trigonal Sr2Zn2O2TeS [#156]
functional: HSE06+SOC
a-axis electrical conductivity per relaxation time σ/τ of the undoped material at 900 K: 0.0020 ×10¹⁸ per Ω m s
undoped electrical conductivity over relaxation time along the c axis at 900 K: 0.00024 ×10¹⁸ per Ω m s

half-Heusler TiIrAs [#216]
functional: HSE06+SOC
ratio of electrical conductivity to relaxation time at 900 K without doping: 0.0010 ×10¹⁸ per Ω m s

monoclinic Li4Ba3Sn8 [#12]
functional: r2SCAN+SOC
remark: The undoped crystal's own electrons and holes change the coefficient by 10 μV/K or more up to 10²⁰ per cm³ at 300 K, up to 10²¹ at 600 K and up to 10²¹ at 900 K, and the second set's often at heavier doping and lower temperature too. Those values, of which some even have their sign reversed, hang on the overlap, and on giving electrons and holes the same relaxation time. r2SCAN can close a real gap. HSE06 gives these bands no gap
ratio of electrical conductivity to relaxation time at 300 K without doping: 51 ×10¹⁸ per Ω m s
ratio of electrical conductivity to relaxation time at 600 K without doping: 53 ×10¹⁸ per Ω m s
ratio of electrical conductivity to relaxation time at 900 K without doping: 56 ×10¹⁸ per Ω m s

monoclinic FeRuP4 [#10]
functional: r2SCAN+SOC
remark: The undoped crystal's own electrons and holes change the coefficient by 10 μV/K or more up to 10¹⁹ per cm³ at 600 K and up to 10²⁰ at 900 K, and the second set's often at heavier doping and lower temperature too. Those values hang on the gap, and on giving electrons and holes the same relaxation time. r2SCAN usually makes a gap too narrow. HSE06 gives these bands a gap of 1.11 eV
ratio of electrical conductivity to relaxation time at 300 K without doping: 0.00030 ×10¹⁸ per Ω m s
ratio of electrical conductivity to relaxation time at 600 K without doping: 0.11 ×10¹⁸ per Ω m s
ratio of electrical conductivity to relaxation time at 900 K without doping: 0.99 ×10¹⁸ per Ω m s

orthorhombic Y2CuInS4 [#63]
functional: r2SCAN+SOC
remark: The undoped crystal's own electrons and holes change the coefficient by 10 μV/K or more up to 10¹⁸ per cm³ at 900 K, and the second set's often at heavier doping and lower temperature too. Those values hang on the gap, and on giving electrons and holes the same relaxation time. r2SCAN usually makes a gap too narrow. HSE06 gives these bands a gap of 1.35 eV
ratio of electrical conductivity to relaxation time at 600 K without doping: 0.0014 ×10¹⁸ per Ω m s
ratio of electrical conductivity to relaxation time at 900 K without doping: 0.038 ×10¹⁸ per Ω m s

tetragonal KAuSe2 [#127]
functional: r2SCAN+SOC
remark: The undoped crystal's own electrons and holes change the coefficient by 10 μV/K or more up to 10¹⁹ per cm³ at 900 K, and the second set's often at heavier doping and lower temperature too. Those values, of which some even have their sign reversed, hang on the gap, and on giving electrons and holes the same relaxation time. r2SCAN usually makes a gap too narrow. HSE06 gives these bands a gap of 1.60 eV
a-axis electrical conductivity per relaxation time σ/τ of the undoped material at 600 K: 0.00076 ×10¹⁸ per Ω m s
a-axis electrical conductivity per relaxation time σ/τ of the undoped material at 900 K: 0.029 ×10¹⁸ per Ω m s
undoped electrical conductivity over relaxation time along the c axis at 600 K: 0.0028 ×10¹⁸ per Ω m s
undoped electrical conductivity over relaxation time along the c axis at 900 K: 0.12 ×10¹⁸ per Ω m s

tetragonal silver gallium ditelluride [#115]
functional: HSE06+SOC
a-axis electrical conductivity per relaxation time σ/τ of the undoped material at 300 K: 0.0014 ×10¹⁸ per Ω m s
a-axis electrical conductivity per relaxation time σ/τ of the undoped material at 600 K: 0.089 ×10¹⁸ per Ω m s
a-axis electrical conductivity per relaxation time σ/τ of the undoped material at 900 K: 0.52 ×10¹⁸ per Ω m s
undoped electrical conductivity over relaxation time along the c axis at 300 K: 0.00084 ×10¹⁸ per Ω m s
undoped electrical conductivity over relaxation time along the c axis at 600 K: 0.064 ×10¹⁸ per Ω m s
undoped electrical conductivity over relaxation time along the c axis at 900 K: 0.40 ×10¹⁸ per Ω m s

hexagonal Zr2N2Se [#194]
functional: r2SCAN+SOC
remark: The undoped crystal's own electrons and holes change the coefficient by 10 μV/K or more up to 10¹⁸ per cm³ at 600 K and up to 10¹⁹ at 900 K, and the second set's often at heavier doping and lower temperature too. Those values hang on the gap, and on giving electrons and holes the same relaxation time. r2SCAN usually makes a gap too narrow. HSE06 gives these bands a gap of 1.13 eV
a-axis electrical conductivity per relaxation time σ/τ of the undoped material at 300 K: 4.6e-06 ×10¹⁸ per Ω m s
a-axis electrical conductivity per relaxation time σ/τ of the undoped material at 600 K: 0.0085 ×10¹⁸ per Ω m s
a-axis electrical conductivity per relaxation time σ/τ of the undoped material at 900 K: 0.14 ×10¹⁸ per Ω m s
undoped electrical conductivity over relaxation time along the c axis at 300 K: 4e-06 ×10¹⁸ per Ω m s
undoped electrical conductivity over relaxation time along the c axis at 600 K: 0.0059 ×10¹⁸ per Ω m s
undoped electrical conductivity over relaxation time along the c axis at 900 K: 0.079 ×10¹⁸ per Ω m s

alpha-Zr2N2S
functional: r2SCAN+SOC
remark: The undoped crystal's own electrons and holes change the coefficient by 10 μV/K or more up to 10¹⁸ per cm³ at 900 K, and the second set's often at heavier doping and lower temperature too. Those values hang on the gap, and on giving electrons and holes the same relaxation time. r2SCAN usually makes a gap too narrow. HSE06 gives these bands a gap of 1.42 eV
ratio of electrical conductivity to relaxation time at 600 K without doping: 0.00071 ×10¹⁸ per Ω m s
ratio of electrical conductivity to relaxation time at 900 K without doping: 0.023 ×10¹⁸ per Ω m s

monoclinic zirconium trisulphide [#11]
functional: r2SCAN+SOC
σ/τ in the direction of maximum conductivity at zero doping and T = 900 K: 0.0035 ×10¹⁸ per Ω m s
second-largest principal value of intrinsic σ/τ at 900 K: 0.00085 ×10¹⁸ per Ω m s
undoped conductivity-to-relaxation-time ratio in the third most conductive principal direction at 900 K: 0.00024 ×10¹⁸ per Ω m s

NaCl-type thulium monobismuthide
functional: HSE06 hybrid DFT
ratio of electrical conductivity to relaxation time at 300 K without doping: 110 ×10¹⁸ per Ω m s
ratio of electrical conductivity to relaxation time at 600 K without doping: 110 ×10¹⁸ per Ω m s
ratio of electrical conductivity to relaxation time at 900 K without doping: 110 ×10¹⁸ per Ω m s

AgInTeSe [I212121]
functional: HSE06+SOC
a-axis electrical conductivity per relaxation time σ/τ of the undoped material at 600 K: 0.0013 ×10¹⁸ per Ω m s
a-axis electrical conductivity per relaxation time σ/τ of the undoped material at 900 K: 0.033 ×10¹⁸ per Ω m s
undoped electrical conductivity over relaxation time along the b axis at 600 K: 0.0012 ×10¹⁸ per Ω m s
undoped electrical conductivity over relaxation time along the b axis at 900 K: 0.030 ×10¹⁸ per Ω m s
undoped electrical conductivity over relaxation time along the c axis at 600 K: 0.0013 ×10¹⁸ per Ω m s
undoped electrical conductivity over relaxation time along the c axis at 900 K: 0.033 ×10¹⁸ per Ω m s